transition-state theory on HSE06-D3(BJ)//r2SCAN+rVV10 with a ωB97M-V cluster correction predicts that the reaction Si-H* + MoO2Cl2 → Si-MoO2Cl* + HCl (ligand exchange on a hydrogen-ended surface) on Si(110), with one H on each top Si atom (1.25 nm² cell) (remark: not checked against measurements) has a log10(k/s⁻¹) from the adsorbed state at 300 °C of -3.6 and a log10(k/s⁻¹) from the adsorbed state at 400 °C of -1.2.